Simulation summary

| Crystal | Space group | Theory | Formation energy from the elements [eV atom⁻¹] |
|---|---|---|---|
| PdPtSi | P4/nmm, No. 129 | GGA-PBEsol | -0.68 |